First-principles data

C12H10Cl2N6S2Zn [C2/c] was studied in r2SCAN+rVV10, where its S quadrupolar coupling magnitude equals 33.5 MHz, its highest-frequency S NQR line equals 16.8 MHz, its electric field gradient V_zz at Cl equals 10.3 ×10²¹ V/m², its EFG asymmetry (Cl) equals 0.23, its Cl quadrupolar coupling magnitude equals 20.4 MHz and its highest-frequency Cl NQR line equals 10.3 MHz.